Simulation summary

At the r²SCAN+rVV10 level, a (10-11)-oriented rhombohedral Bi8Se3 surface (R-3m) (Bi termination above Bi and Se) shows a vacuum work function of 4.10 eV. According to r²SCAN, a (010)-oriented orthorhombic NdNiAl4 surface (Cmcm) (a half-occupied layer of Al termination above Al) has a vacuum work function of 4.03 eV. At the r²SCAN level, a (031)-oriented orthorhombic Y3Mg2RhIr2In surface (Amm2) (MgIn termination above RhIr2) shows a vacuum work function of 3.90 eV. At the r²SCAN level, a (110)-oriented L12 FePd3 surface (a half-occupied layer of FePd termination above 2 Pd) shows a vacuum work function of 4.62 eV. At the r²SCAN level, a (10-11)-oriented rhombohedral Mo6SbS8 surface (R-3) (S termination above MoS) shows a vacuum work function of 5.25 eV. According to r²SCAN, a (10-11)-oriented hexagonal Mg3Ir surface (P63cm) (a half-occupied layer of Ir termination above 2 Mg) has a vacuum work function of 3.60 eV. According to r²SCAN+rVV10, a (101)-oriented orthorhombic In3Se2 surface (Fdd2) (a half-occupied layer of In termination above Se) has a vacuum work function of 4.24 eV. According to r²SCAN+rVV10, a (100)-oriented tetragonal LaSbTe surface (P4/nmm) (LaSbTe termination above LaSbTe) has a vacuum work function of 4.26 eV. At the r²SCAN level, a (010)-oriented orthorhombic Sc5WRu6 surface (Cmmm) (2 Sc termination above 2 Ru) shows a vacuum work function of 3.96 eV. According to r²SCAN, the (111) surface of RuRhGa2 (Fm-3m) (ending in Rh over Ga) has a vacuum work function of 4.69 eV. At the r²SCAN level, the (0001) surface of Sc3Ru3As2P (P-62m) (ending in Sc3P over Ru3As2) shows a vacuum work function of 3.86 eV. Experiment gives VSi2 (P6222) a work function of 3.2 eV (298 K). According to r²SCAN, the (10-10) surface of C40 VSi2 (P6222) (ending in V over 2 Si) has a vacuum work function of 3.66 eV.